{"compound": "the gas-phase dissociative ionization e⁻ + MoCl5(NMe3) → MoCl4(NMe3) + Cl⁺ + 2 e⁻", "method": "r2SCAN-D4//ωB97X-D3(BJ)", "remark": "not checked against measurements", "0 K thermochemical threshold energy [eV]": 14.89}
{"compound": "Ga dangling bond with two As and one O back-bond near the Al₂O₃/cation-terminated In₀.₅Ga₀.₅As(001) interface", "system": "0.5 Å into the In0.5Ga0.5As from interface 2, the lower cation-terminated (001) face of In0.5Ga0.5As against Al2O3, total charge +1, reaction: Ga-H → bare Ga + H in a nearby bond", "method": "DFT-r2SCAN", "remark": "one path at one site in one model; the bonds that change differ from those named; the products have a lower arrangement; not checked against measurements", "ETS − EFS [eV]": 0.22}
{"compound": "[SiO₂F₂]²⁻ in aqueous solution", "system": "tetrahedral, singlet", "method": "B3LYP-D4/C-PCM with no outer waters", "ZPE correction [kJ/mol]": 30.7, "co-ordination number of the silicon centre": 4}
{"compound": "cobalt disilicide", "space_group": "Fm3̄m, No. 225", "system": "isolated 1.84 nm thick (111) slab, 18 atomic layers, both faces Si-terminated and cut 0.77 Å above the next Co layer, 300 K, current along [10-1]", "method": "RPBE on rescaled r2SCAN geometries", "remark": "not checked against measurements", "Sharvin conductance per width GSh/W at a Fermi-level offset of -0.2 eV [G₀/nm]": 19.1, "Sharvin conductance per width GSh/W at a Fermi-level offset of -0.1 eV [G₀/nm]": 19.6, "Sharvin conductance per width GSh/W at a Fermi-level offset of +0.1 eV [G₀/nm]": 17.8, "Sharvin conductance per width GSh/W at a Fermi-level offset of +0.2 eV [G₀/nm]": 14.8}
{"compound": "Y-doped monoclinic Hf₀.₅Zr₀.₅O₂ (P21/c) with Y on 6.25% of cation sites and charge-compensating vacancies on 1.56% of O sites", "system": "clamped to the polar phase's (111) plane at +3% biaxial strain, in its own lowest orientation, one quasi-random Hf15Zr15Y2O63 cell", "method": "r2SCAN+rVV10", "remark": "not checked against measurements", "mean static relative permittivity at constant strain": 19.4, "static κ normal to the film at fixed strain, with the long axis about 55° and the 2-fold axis about 55° off the film normal and the normal in the obtuse angle": 19.4, "average high-frequency dielectric constant ε∞": 4.75, "lowest principal clamped static permittivity ε^S": 16.4, "middle principal static relative permittivity at fixed strain": 20.2, "largest principal static dielectric constant at fixed strain": 21.7}
{"compound": "rhodium silicide", "space_group": "P2₁3, No. 198", "system": "free-standing [100] nanowire (d = 0.84 nm), 20 atoms per repeat, as Rh10Si10", "method": "DFT-r2SCAN", "mean change in bond length after relaxation, relative to the as-cut structure [%]": -1.7, "max. NW cross-sectional width (nucleus to nucleus) [Å]": 6.9}
{"compound": "gas-phase dissociation SnH(OMe)2 → SnH(OMe) + OCH3", "method": "ωB97M-V//ωB97X-D3(BJ)", "remark": "not checked against measurements", "bond dissociation energy at 0 K [eV]": 1.71}
{"compound": "reaction RuO(Cp)* → RuO* + (Cp)* on Ru(10-15)", "method": "RPBE//rev-vdW-DF2", "remark": "the barrier may be too low, as DFT didn't follow the whole path", "activation energy from the adsorbed reactant [eV]": 0.40}
{"compound": "silicon", "system": "Bᵢ, net spin 1 μB at charge 0 and 0 μB at charge -1", "method": "DD-r2SCAN", "remark": "one charge is never the lowest (negative U); such barriers missed their lab check, and real ones can be far lower", "classical electron capture barrier at charge 0 from the configuration coordinate diagram [eV]": 0.02, "Marcus barrier height for electron trapping at the defect with charge 0 [eV]": 0.01, "Marcus activation energy for hole capture by the defect in charge state -1 [eV]": 0.35}
{"compound": "an extra Al atom in amorphous Al2SiO5", "system": "charge 0, mean over cells' lowest sites", "method": "DFT-r2SCAN", "remark": "this method missed its lab check; a learned potential made the glass", "minimum interatomic distance to Al [Å]": 1.81}
{"compound": "α-cristobalite SiO2(101) with 4.9 single silanols per nm², then modified (added HCl: 3.7 per nm²)", "system": "recoil ejection of HCl from the surface, kick along the outward normal to the group HCl as a whole, which has no covalent bonds to the surface and whose Cl is outermost, 1.63 nm² cell at 0 K, one trajectory after a recoil of 0.7592 eV", "method": "r2SCAN molecular dynamics", "restoring force on HCl at 26.8 fs [eV/Å]": 0.26, "restoring force on HCl at 55.3 fs [eV/Å]": 0.29, "restoring force on HCl at 86.8 fs [eV/Å]": 0.25, "restoring force on HCl at 124.3 fs [eV/Å]": 0.19, "restoring force on HCl at 169.3 fs [eV/Å]": 0.14, "restoring force on HCl at 221.8 fs [eV/Å]": 0.10}
{"compound": "β-silicon nitride", "system": "S_{N}, on the N site with 3 Si neighbours at a mean 1.74 Å, net spin 0 μB at charge -1 and 1 μB at charge -2, in a metastable form at charge -1", "method": "HISS", "remark": "it has rearranged away from the named sites; one charge is never the lowest (negative U)", "mass-weighted lattice relaxation ΔQ between the -1 and -2 charge states [amu^½ Å]": 3.76, "ΔR_max between charge states -1 and -2 [Å]": 0.50}
{"compound": "isolated neutral Na–Mn diatomic system", "system": "lowest electronic state found, head-on collision, by centre-of-mass energy", "method": "scalar-relativistic LDA", "remark": "not checked against measurements", "classical turning point at 1000 eV [Å]": 0.4127, "classical turning point at 3000 eV [Å]": 0.2651}
{"compound": "gallium nitride", "system": "B_{Ga}, charge +1, spin 1/2, about C3v symmetry, nucleus: N with 4 Ga at 1.94 to 1.95 Å, 2.98 Å from the atom with the most spin, mean of 3 alike", "method": "DD-PBE0 on HSE06 geometries", "a_iso(¹⁴N) [MHz]": 3.76, "¹⁴N anisotropic hyperfine constant b (A∥ = a + 2b) [MHz]": 2.61, "CQ(¹⁴N) [MHz]": 0.22, "spin density integrated over the atom's Voronoi cell [electrons]": 0.045}
{"compound": "ABC-type thermal ALD of IrSi (A = Ir(CH₂CHCH₂)(CO)₃, B = SiCl₄, C = H₂) on Si-terminated IrSi(011) (cell axes b < a < c)", "system": "doses: 10 Pa for 2 s then 100 Pa for 10 s then 100 Pa for 10 s, with 5 s purges", "method": "a mean-field microkinetic model on optB88-vdW//rev-vdW-DF2 (worse than guessing on published processes)", "remark": "this model missed its lab check; growth from the precursor alone may be false; the model has no sink for the precursor's carbon, so any that stays limits growth; self-limited growth, off the film's composition; not yet steady", "net GPC (Ir, 200 °C) [atoms/nm²]": 0.27, "net GPC (Si, 200 °C) [atoms/nm²]": 0.00}
{"compound": "Pt_5 cluster on the clean Ti-terminated TiN(111) surface", "system": "lowest heaped or upright form", "method": "DFT-PBEsol", "remark": "includes a change of the slab's own moment; the slab's magnetism may be an artefact", "smallest Pt-Pt separation within the cluster [Å]": 2.61, "d_min to surface Ti [Å]": 2.43, "sum of the Bader charges of the cluster atoms [e]": -3.99, "cluster-projected net spin moment, Hirshfeld scheme [μB]": 0.0, "adhesion energy relative to the free cluster frozen in its supported geometry (positive = bound) [eV]": 20.56}
{"compound": "amorphous InGaZnO₄ with 6.9 OH groups/nm²", "system": "O atom (bonded to H and C; donating an H bond to O) of intact adsorbed hexafluoroacetylacetone (enol), coverage 0.86 per nm²", "method": "r2SCAN ΔSCF on r2SCAN+rVV10 geometries", "remark": "its lab check passed, but had no case like this; one small patch, and a learned potential made the glass; the surface is metastable, as it has a lower form; at best metastable, as a reacted form is lower; a bond of the surface opens", "O 1s XPS peak position on a binding-energy scale zeroed at the adsorbate-free surface's vacuum level and calibrated with one measured line [eV]": 537.87, "ΔBE(O 1s) vs. the substrate peak [eV]": 3.32, "O 1s CLS in the initial-state approximation, relative to the substrate peak [eV]": 1.48, "final-state contribution to the O 1s core-level shift relative to the substrate peak [eV]": 1.84}
{"compound": "dissociation of adsorbed CH₂NCH₂ into adsorbed CH₂NCH and H on Mo/N-terminated β-Mo₂N(001)", "method": "r2SCAN+rVV10//rev-vdW-DF2", "remark": "the same calculation in rev-vdW-DF2 missed its lab check; the program warned about an electronic state", "activation energy from the adsorbed reactant [eV]": 0.47}
{"compound": "monoclinic hafnium oxide", "space_group": "P2₁/c, No. 14", "system": "nearest-neighbor Hᵢ–Si_{Hf} pair, charge +1, atom: O with 1 H at 0.99 Å, 3 Hf at 2.18 to 2.31 Å and 1 O at 2.69 Å, 1.0 Å from the defect", "method": "PBEsol ΔSCF on r2SCAN geometries", "remark": "such values missed their lab check", "O 1s core-level shift relative to the same site in the perfect crystal [eV]": 1.39, "O 1s binding energy minus its site-averaged value in the defect-free lattice [eV]": 1.62}
{"compound": "stack of nitrided SiO2 on 4H-SiC(11-20)", "system": "interface 2", "method": "DFT-HSE06", "remark": "one small model of the interface; this method missed its lab check", "valence band offset (VBM of 4H-SiC less that of amorphous SiO2) [eV]": 2.60, "conduction band offset (CBM of amorphous SiO2 less that of 4H-SiC) [eV]": 1.74}
{"compound": "Y₂Ru₃Ge₅", "space_group": "Ibam, No. 72", "system": "r2SCAN structure, axes c < a < b", "method": "LAK + Boltzmann transport with a constant relaxation time", "remark": "the same calculation in r2SCAN missed its lab check on Hall coefficients for a constant mean free path; the mean Hall coefficient's sign depends on the scattering that is assumed; so anisotropic that a polycrystal's value can lie far from the mean", "weak-field ordinary Hall coefficient at 295 K with the magnetic field along the a axis [×10⁻¹⁰ m³/C]": 6.95, "ordinary RH at 295 K (H ∥ b, low-field limit, negative if electron-like) [×10⁻¹⁰ m³/C]": 10.7, "ordinary weak-field Hall coefficient at 295 K with the field along the c axis (negative for electron-like carriers) [×10⁻¹⁰ m³/C]": 8.61, "ordinary Hall effect (OHE) coefficient averaged over orientations at 295 K (weak field, negative for electrons) [×10⁻¹⁰ m³/C]": 8.74}
{"compound": "amorphous Al₂O₃ with 7.2 OH/nm²", "system": "WCl5 adsorbed on a full inhibitor layer of bis(dimethylamino)dimethylsilane (bound by SiMe2(NMe2)2 + H* → SiC4H12N* + C2H7N; 1.8 per nm²), 1.11 nm² cell", "method": "optB88-vdW//r2SCAN+rVV10", "remark": "not checked against measurements; it binds more strongly between the inhibitors; one patch of a glass that a learned potential made; the slab has a lower form", "molecular adsorption energy (negative if bound) [eV]": -1.06}
{"compound": "reconstructed, initially bare β-Ga₂O₃(010) surface with 0.7 HBr/nm² adsorbed", "system": "1.37 nm² cell", "method": "r2SCAN+rVV10", "mean Bader charge of added H bonded to 1 O [e]": 0.63, "average H–O bond length of added H bonded to 1 O [Å]": 0.964}
{"compound": "2-atom nickel cluster on the (0001) surface of titanium", "system": "lowest form found, unreacted with the surface", "method": "RPBE", "remark": "the same calculation in r2SCAN+rVV10 missed its lab check; the slab's magnetism may be an artefact", "island binding energy per atom with respect to well-separated adatoms (> 0 if bound) [eV]": 0.07, "E_(N−1) + E1 − EN (adsorbed clusters and isolated adatom) [eV]": 0.13, "E/atom above the bulk metal [eV]": -0.32, "binding energy per atom relative to free atoms (positive = bound) [eV]": 4.45}